First-principles data

* Zr$_4$MnCu in I422, no. 97: r²SCAN magnetization M 0.00 μB per atom
* Lu2Ir3Si5 in Ibam: r²SCAN magnetization M 0.00 μB per atom